r²SCAN predicts that an fcc Cu bicrystal with substitutional Zn at its Σ5 (310)[001] symmetric tilt boundary (zinc at an areal density of one atom per 0.20 nm² of interface, tensile loading normal to the interface at 0 K, transverse lattice held constant, 40-site bicrystal with a minimum width of 3.6 Å and interfaces 12 Å apart, strain based on the impurity-free bicrystal's length) has a distance between the Cu-Zn neighbours that the load stretches most (at 0% strain) of 2.92 Å and a largest interstitial hole radius at 0% strain, measured to the nearest atom centre of 2.0 Å.